DFT results

With PET-OMAD-S (machine-learned potential), we obtain for L12 Au3Pd (space group Pm-3m) a shear modulus (Hill average) of 33.49 GPa, a Young's modulus (Hill average) of 94.32 GPa, a highest zone-centre vibration of the computed cell of 171.7 cm⁻¹, an energy of mixing from Pd and Au in the Fm-3m structure of -79.92 meV/atom, a Poisson's ratio (Hill average) of 0.408 and a longitudinal speed of sound in a polycrystal of 3.485 km/s.